Q: What does r2SCAN give for LiFe6Ge6 (space group P6/mmm)?
A: The enthalpy of formation is -0.09 eV per atom.

Task: estimate the HSE06 result for MoSb14O24 (space group P1).
Answer: enthalpy of formation -1.30 eV per atom

Task: estimate the r2SCAN result for MgMnTe2 (space group R-3m).
Answer: enthalpy of formation -0.74 eV per atom

Task: estimate the r2SCAN result for V3ZnO7 (space group Pnma).
Answer: enthalpy of formation -2.41 eV per atom